Simulation summary

CaZr5C3 (space group P-3m1) / DFT-r2SCAN / ρ: 5.38 g cm⁻³ / E_hull (compound itself excluded from the hull): 72 meV atom⁻¹ / E_coh: 6.60 eV/atom / N(E_F): 0.34 per eV per atom